Computed values

| Formula | Symmetry | experimental value | Functional | Remark | Result |
|---|---|---|---|---|---|
| FeCo2 | P4/mmm | - | DFT-r2SCAN | - | zz component of the Fe electric-field-gradient tensor in its principal axis system 0.35 ×10²¹ V/m²; EFG asymmetry parameter η at the Fe site 0.00 |
| VNiPt | Imm2 | - | DFT-r2SCAN | metallic, and in good metals electrons carry most of the heat | bulk/shear modulus ratio 2.44; longitudinal elastic wave velocity (vl) 5.47 km s⁻¹; shear-wave speed cs 2.82 km s⁻¹; mean sound velocity vm 3.16 km s⁻¹; Debye temperature θD 401 K; minimum lattice thermal conductivity κ_min 1.1 W/m-K |
| ZrTaV2Ge2 | P4mm | - | DFT-r2SCAN | - | mean ε2 over 800–2500 nm (interband only, no Drude term) 40 |
| ordered Ge0.5Si0.5 | Pmma | Ge0.5Si0.5 (alloy, amorphous): optical gap = 1.43 eV (film, hydrogenated a-Si,Ge:H, about 50 at.% Ge, magnetron sputtered, Tauc plot) | GW (G0W0 from r2SCAN) | - | calculated Eg (direct) 1.28 eV; spectral weight of the quasiparticle peak at the VBM 0.78; quasiparticle renormalization factor Z at the CBM 0.79; calculated band gap including spin-orbit coupling 1.00 eV; calculated min. direct gap (incl. SOC) 1.24 eV |